Crystal, Space group, Case, Functional, Remark, E_form [eV/atom]
Zr6GeBi2, P-62m, ordered P-62m structure with 42% unlike-atom pairs, TM, doubtful: it includes the strain energy of another functional's geometry, -0.51